First-principles data

The etch step *MoOF2 + *F → MoOF3(g) (the Mo is an adatom, and takes F from the terrace) on Mo(110) bearing 0.9 terrace F per nm² (1.12 nm^2 surface supercell) was studied in rev-vdW-DF2//r2SCAN+rVV10 (remark: not checked against measurements; a structure isn't fully relaxed; the open-shell product is less sure), where its reaction energy including product desorption equals 4.25 eV, its reaction energy of the product desorption step equals 3.93 eV and its E_des of the product from its lowest-energy adsorbed state found equals 4.14 eV.
SiHCl3* → SiHCl2* + Cl* on Ni(111) was studied in RPBE//rev-vdW-DF2 (remark: not checked against measurements), where its ΔEr (each adsorbed species calculated separately) equals -0.78 eV.
Within r2SCAN+rVV10, the reaction Ru(EtCp)2 → C14H17Ru* + H* (by C-H scission, on the surface's metal atoms; Ru(EtCp)2 = bis(ethylcyclopentadienyl)ruthenium) at a full inhibitor layer of N,N-dimethylaniline (bound by PhNMe2 → C8H10N* + ½ H2; 2.2 per nm²), less one molecule per cell, on bare TiN(100) slab (simulation cell cross-section 1.78 nm²) (remark: not checked against measurements; its electronic state is in doubt) is found to have a ΔE_rxn (separated reactants → adsorbed products) of 0.45 eV.
Within PBE0-D3(BJ) on r2SCAN+rVV10 geometries, the reaction Si-O + H2 → Si-H + H-O of one molecule with one Si-O bond in organosilicate glass (SiCOH) with 25% of its bridges as Si-CH2-Si (Si32C16O48H32 model) (one bond chosen for product stability, 1.62 Å long, coordination 4 O at the attacked Si and 2 Si at the leaving O, angle at that O 162°) (remark: the same calculation in r2SCAN+rVV10 missed its lab check on reaction energies; the glass is a bond-switching model) is found to have a net reaction energy E_rxn (reference: molecule in vacuum and empty glass matrix, negative values favorable) of 0.73 eV.
N2O* → N2* + O* on Cu(111) was studied in r2SCAN+rVV10//rev-vdW-DF2 (remark: not checked against measurements), where its ΔEr (each adsorbed species calculated separately) equals -2.28 eV.
The etch step *WBr2 + *Br → WBr3(g) (the W is an adatom, and takes Br from the terrace) on W(110) bearing 0.9 terrace Br per nm² (1.13 nm^2 surface supercell) was studied in RPBE//r2SCAN+rVV10 (remark: not checked against measurements; the open-shell product is less sure), where its reaction energy including product desorption equals 5.15 eV and its reaction energy of the product desorption step equals 4.29 eV.
The reaction MoCl5 → MoCl4* + Cl* at a full inhibitor layer of 3-hexyne (bound by hexyne → C6H9* + ½ H2; 3.0 per nm²), less one molecule per cell, on clean platinum (111) surface (simulation cell cross-section 1.67 nm²) was studied in optB88-vdW//r2SCAN+rVV10 (remark: not checked against measurements), where its ΔE_rxn (separated reactants → adsorbed products) equals -1.34 eV.
Within r2SCAN+rVV10//rev-vdW-DF2, SiH2(a) → SiH(a) + H(a) on the Si-terminated (110) face of Mo5Si3 (remark: not checked against measurements) is found to have a ΔEr (each adsorbed species calculated separately) of -0.38 eV.
Within rev-vdW-DF2//r2SCAN+rVV10, the reaction [C5H7O2]* + Ru(dmbd)(CO)3 → [C5H7O2]Ru(dmbd)(CO)2* + CO (Ru(dmbd)(CO)3 = tricarbonyl(2,3-dimethylbutadiene)ruthenium) at a full inhibitor layer of acetylacetone (enol) (bound by Hacac → C5H7O2* + ½ H2; 2.5 per nm²), less one molecule per cell, on clean ruthenium (0001) surface (simulation cell cross-section 1.57 nm²) (remark: not checked against measurements; a spectator ligand has slipped on or left its metal; other bonds change too) is found to have a ΔE_rxn (separated reactants → adsorbed products) of -1.23 eV.
Within RPBE//rev-vdW-DF2, the reaction Si(CH3)(OC(CF3)(CHC(CF3)(O)))* → hfac* + SiCH3* on Ir(111) (hfac: hexafluoroacetylacetonate) (remark: not checked against measurements) is found to have a ΔEr (each adsorbed species calculated separately) of 0.09 eV.
Within rev-vdW-DF2, the CH3NC(CH3)NCH2* fragmentation step giving CH3CNCH3* + CH2N* on an Al3Sc(111) slab with an Al/Sc mixed termination (remark: not checked against measurements) is found to have a ΔEr (each adsorbed species calculated separately) of -0.19 eV.
Within optB88-vdW//rev-vdW-DF2, the dissociation of adsorbed SiH3I into adsorbed SiH3 and adsorbed I on the Si-terminated (021) surface of C49-TiSi2 (indexed with a < c < b) (remark: not checked against measurements) is found to have a ΔEr (each adsorbed species calculated separately) of -1.54 eV.
the reaction SiF3CH3* → CH3* + SiF3* on Si-terminated tetragonal MoSi2(112) was studied in r2SCAN+rVV10//rev-vdW-DF2 (remark: not checked against measurements), where its ΔEr (each adsorbed species calculated separately) equals -0.93 eV.
The etch step (*N)2(*NH)Si(NH2) + H2O(g) → (*N)2(*NH)Si(OH) + NH3(g) (H2O replacing NH2) on amorphous Si3N4 with 4.3 NH2 and 4.3 NH per nm² (at the Si that starts bonded to N at 1.71, N at 1.71, N at 1.81 and N at 1.85 Å, whose 1.71 Å bond breaks, 1.16 nm² cell) was studied in r2SCAN+rVV10 (remark: not checked against measurements; its edge-sharing tetrahedra may be unusually reactive; one patch of a glass that a learned potential made; one site of one small amorphous model; other bonds change too; the surface is metastable, as it has a lower form), where its reaction energy from separated reactants to separated products equals -0.21 eV and its reaction energy ΔEr (free reactants to adsorbed products, desorption excluded) equals -0.76 eV.
the reaction Ta((CH3)3CNH2)N* → TaN* + (CH3)3CNH2* on N-terminated ε-TaN(10-11) was studied in RPBE//rev-vdW-DF2 (remark: this method puts whole depositions too far uphill), where its ΔEr (each adsorbed species calculated separately) equals -0.08 eV.
CH3C(CH2)NCHC(a) → CH3C(CH)NCHC(a) + H(a) on the Si-terminated (111) face of CoSi2 was studied in rev-vdW-DF2 (remark: not checked against measurements), where its ΔEr (each adsorbed species calculated separately) equals -0.42 eV.